Compound  Symmetry  Functional  Result
botallackite (Cu2(OH)3Cl)  -  r2SCAN+U+rVV10  maximum integrated spin magnetization within an atomic sphere 0.74 μ_B; energy of the lowest competing magnetic order relative to the lowest altermagnetic order -3.2 meV per magnetic atom
SrAu11Ge  C2/m  r2SCAN meta-GGA  real relative permittivity (n² − k²) at 633 nm -11; imaginary part of the dielectric function at 633 nm 13
Cs2CaYbP2  P-4m2  r2SCAN+rVV10  Fermi-level density of states 0.34 per eV per atom
Ag3ZnIn  P-1  r2SCAN meta-GGA  mean Bader charge on silver atoms -0.18 e; mean Bader charge on zinc atoms 0.22 e; mean Bader charge on indium atoms 0.32 e
BaScPuO6  P-31c  r2SCAN meta-GGA  magnetic moment on the plutonium atom 1.16 μ_B; magnetic moment on the oxygen atom -0.06 μ_B
CaBiMnO5  P21/c  r2SCAN+U  electron effective mass along b 1.1 m₀; electron effective mass along a direction 7° from the reciprocal axis c* 2.6 m₀; effective mass of electrons at an angle of 7° to the crystallographic a axis 17 m₀
Cu2Au5Zn2  C2/m  r2SCAN meta-GGA  reflectance at a wavelength of 450 nm 60 %; reflectance at a wavelength of 550 nm 75 %; reflectance at a wavelength of 633 nm 83 %; reflectance at a wavelength of 650 nm 83 %
LaY3S6  P21/m  r2SCAN meta-GGA  shear modulus 35.3 GPa; Young modulus 91.5 GPa; Poisson ratio (ν) 0.30; ρ 4.12 g/cm3; bulk modulus of elasticity 74.4 GPa; universal elastic anisotropy index 0.23